Simulation summary

Calculations on Si substituting for Al at the coincidence interface of Al3Sc(111) with Si-terminated 3C-SiC(111) (one solute atom per 1.16 nm², matched at 4:13 surface cells, rotated by 13.9°, SiC strained by 4.1% and 4.1%) with DFT-r2SCAN (remark: not checked against measurements; an idealized interface, with no sites tried inside the SiC; the conductor would break within itself first) yield an EFS^seg, bulk Al₃Sc substitutional site to Al₃Sc fracture surface (negative if bound) of -0.56 eV.